Simulation summary

At the LDA level, the (100) surface of Mg3Zn2 in Immm (6.6 Å film) shows a surface energy of 0.96 J/m^2.

At the HSE06 level, AlB2-type BaGa$_2$ (11-20) (4.4 Å thick) (remark: doubtful: it includes the strain energy of another functional's geometry) shows a surface energy of 0.71 J/m^2.